{"formula": "Li2Cu2TeO6", "sg": "C2/m, No. 12", "case": "neutral vacancy on the Cu sublattice, supercell of 33 atoms", "xc": "DFT-PBEsol", "total spin magnetic moment of the cell [μ_B]": 1, "largest on-site spin moment [μ_B]": 0.523}
{"formula": "ScIrBi", "sg": "F-43m, No. 216", "xc": "vdW-DF3-opt1", "remark": "doubtful: it includes the strain energy of another functional's geometry", "ΔEf [eV per atom]": -0.62}
{"formula": "HfNi8", "sg": "I4/mmm", "case": "(110) surface, 10.7 Å film", "xc": "vdW-DF-C09", "workfunction [eV]": 4.54}
{"formula": "ScCoC2", "sg": "P4/nmm, No. 129", "case": "(100)-oriented surface, 15.0-Å-thick slab", "xc": "DFT-HSE06", "remark": "doubtful: it includes the strain energy of another functional's geometry", "surface energy γ [J m-2]": 2.33}
{"formula": "Ti2MnPt2PdAl2", "sg": "P-4m2, No. 115", "case": "neutral vacancy on the Pt sublattice (next to 4 Al, 4 Mn and 4 Ti), 32-atom supercell, elemental reference states", "xc": "DFT-HSE06", "remark": "doubtful: it includes the strain energy of another functional's geometry", "ΔEf [eV]": 3.42}
{"formula": "Sr4N2BrI", "sg": "R-3m, No. 166", "case": "neutral Sr self-interstitial, supercell of 32 atoms", "xc": "DFT-r2SCAN", "calculated width of the largest electronic gap close to EF [eV]": 1.520, "calculated HOMO-LUMO gap [eV]": 0.000}
{"formula": "Ti2ZnAl3", "sg": "Cmmm, No. 65", "case": "(100)-oriented surface, 5.8-Å-thick slab", "xc": "DFT-HSE06", "workfunction [eV]": 4.10}
{"formula": "SnTaO3", "sg": "C2, No. 5", "case": "(100)-oriented surface, 7.7-Å-thick slab", "xc": "r2SCAN+D3(BJ)-ATM", "electron affinity χ [eV]": 5.10}